DFT results

PBEsol + transition-state theory with r²SCAN vibrations gives the Si vacancy on Si-terminated MnP-type IrSi(011) (ideal cut, lowest-energy termination) (remark: the same calculation in r2SCAN missed its lab check on pure metals' adatoms; the perfect crystal would probably distort at 0 K; a lower path may exist; the crystal distorts easily, so it may depend on the cell; may not be converged with the cell's size) a log10 of the surface mass-transport diffusivity δD in cm³/s at 100 °C (along [100], stoichiometric crystal) of -60.7, a log10 of the surface mass-transport diffusivity δD in cm³/s at 300 °C (along [100], stoichiometric crystal) of -42.3 and a log10 of the surface mass-transport diffusivity δD in cm³/s at 400 °C (along [100], stoichiometric crystal) of -37.2.
PBEsol + transition-state theory with r²SCAN vibrations predicts that the Ni adatom on Ni/Si-terminated fluorite NiSi2(110) (non-reconstructed surface) (remark: the same calculation in r2SCAN missed its lab check on pure metals' adatoms; which defect holds an off-stoichiometry is unsure; this ideal face wouldn't be stable in equilibrium) has a log10 of the surface mass-transport diffusivity δD in cm³/s at 100 °C (along [-110], stoichiometric crystal) of -41.6, a log10 of the surface mass-transport diffusivity δD in cm³/s at 300 °C (along [-110], stoichiometric crystal) of -30.3 and a log10 of the surface mass-transport diffusivity δD in cm³/s at 400 °C (along [-110], stoichiometric crystal) of -27.2.